| crystal | case | theory | remark | result |
|---|---|---|---|---|
| reconstructed amorphous Al2O3 with F | recoil ejection of AlF from the surface, AlF (bridging ligands included) given a 21.05 eV kick normal to and out of the surface, 4 Al-O, 1 Al-F and 1 F-Al bonds to the surface, Al lying 2.99 Å below the top atom, 1.11 nm² lateral cell, 0 K, one MD run, desorbing fragment = kicked atoms with retained ligands, minus any that broke loose | r²SCAN molecular dynamics | a learned potential made the glass | rise of the departing fragment (at 5.82 fs) 0.54 Å; rise of the departing fragment (at 12.01 fs) 1.07 Å; rise of the departing fragment (at 17.57 fs) 1.51 Å; rise of the departing fragment (at 24.92 fs) 2.02 Å; rise of the departing fragment (at 33.44 fs) 2.53 Å; rise of the departing fragment (at 44.22 fs) 3.06 Å |
| a-HfO2 with OH at 6.7 per nm², then fluorine-substituted (F for OH, 3.3 per nm²) | recoil ejection of HfF2 from the surface, one trajectory at a recoil energy of 13.9 eV, collective outward-normal kick to HfF2 including bridging ligands, 4 Hf-O and 1 F-Hf surface bonds, Hf 1.91 Å below the highest atom, 1.19 nm² cell, 0 K, departing species defined as the kicked atoms and any ligands hanging on them, excluding any that split off | r²SCAN molecular dynamics | may be off, as the trajectory didn't conserve energy well; a learned potential made the glass | rise of the departing fragment (at 14.8 fs) 0.51 Å; rise of the departing fragment (at 31.3 fs) 1.02 Å; rise of the departing fragment (at 50.8 fs) 1.52 Å; rise of the departing fragment (at 74.8 fs) 2.01 Å; rise of the departing fragment (at 110.8 fs) 2.51 Å; rise of the departing fragment (at 175.3 fs) 3.00 Å |
| AlN (0001) bearing three F atoms for each four Al atoms of the top layer | recoil ejection of AlF from the surface, AlF (bridging ligands included) given a 13.12 eV kick normal to and out of the surface, 3 Al-N, 1 Al-F and 1 F-Al bonds to the surface, Al lying 1.69 Å below the top atom, 1.00 nm² lateral cell, 0 K, one MD run, desorbing fragment = kicked atoms with retained ligands, minus any that broke loose | r²SCAN molecular dynamics | - | rise of the departing fragment (at 7.43 fs) 0.54 Å; rise of the departing fragment (at 15.93 fs) 1.06 Å; rise of the departing fragment (at 26.05 fs) 1.56 Å; rise of the departing fragment (at 38.9 fs) 2.02 Å; rise of the departing fragment (at 60.97 fs) 2.52 Å; rise of the departing fragment (at 90.71 fs) 3.04 Å |
| clean Si(100)-p(2×2) buckled-dimer surface after addition of 6.8 HCl per nm² | recoil ejection of Cl from the surface, kick along the outward normal to the Cl atom, which has 1 Cl-Si bond to the surface and is outermost, 1.18 nm² cell at 0 K, one trajectory after a recoil of 4.811 eV, the departing fragment being the kicked atoms with any ligands that hung on them, less any that have broken away | r²SCAN molecular dynamics | - | rise of the departing fragment (at 10.19 fs) 0.51 Å; rise of the departing fragment (at 22.07 fs) 1.04 Å; rise of the departing fragment (at 35.23 fs) 1.52 Å; rise of the departing fragment (at 57.23 fs) 2.03 Å; rise of the departing fragment (at 116.63 fs) 2.51 Å; rise of the departing fragment (at 233.23 fs) 3.01 Å |
| Cl/Ge(100)-(2×1) (two Cl per dimer, one on each atom) | recoil ejection of GeCl from the surface, kick 25° from the outward normal at a random open azimuth to the group GeCl as a whole, which has 3 Ge-Ge bonds to the surface and whose Ge lies 2.03 Å below the highest atom, 1.28 nm² cell at 0 K, one trajectory after a recoil of 6.356 eV, the departing fragment being the kicked atoms with any ligands that hung on them, less any that have broken away | r²SCAN molecular dynamics | - | rise of the departing fragment (at 18.79 fs) 0.56 Å; rise of the departing fragment (at 36.4 fs) 1.01 Å; rise of the departing fragment (at 61.09 fs) 1.52 Å; rise of the departing fragment (at 91.37 fs) 2.06 Å; rise of the departing fragment (at 122.53 fs) 2.55 Å; rise of the departing fragment (at 158.26 fs) 3.06 Å |